First-principles data

SrLa<sub>2</sub>O<sub>4</sub> (No. 64), (001) facet by DFT (r2SCAN) (remark: perhaps lowered by a distortion) -> surface energy 0.44 J/m^2
Mg<sub>7</sub>Au<sub>2</sub>In (No. 123), (105) facet by r2SCAN+rVV10 -> surface energy 0.79 J/m^2